Computed values

* CaIn2GeO6 (space group R3, No. 146), R3 order with 80% unlike pairs: r²SCAN-L (remark: doubtful: it includes the strain energy of another functional's geometry) energy relative to the R-3 ordering with 40% unlike pairs -28.92 meV/atom